Calculated properties

Al1 As2 Ga1 In1 Sb1 (#1)
functional: r2SCAN+rVV10
electron effective mass: 0.07 m_e